First-principles data

cubic LiTi₃CN₃ (#221) / r2SCAN / B0 258 GPa
monoclinic TlSr₁₆Hf₇O₃₂ (#10) / r2SCAN / B0 124 GPa
rhombohedral ThPt₁₂ (#166) / r2SCAN / B0 234 GPa
cubic copper(I) hexafluoroantimonate (CuSbF₆) (#225) / r2SCAN / B0 61 GPa
Rb2CuNbTe4 (Fddd) / r²SCAN+rVV10 / B0 18 GPa
hexagonal La₆Ga₂Ge (#189) / r2SCAN / B0 43 GPa
TiFe4Si3 (Im-3m) / r2SCAN / B0 264 GPa
Ta13Fe2 (Pnnm) / r2SCAN / B0 199 GPa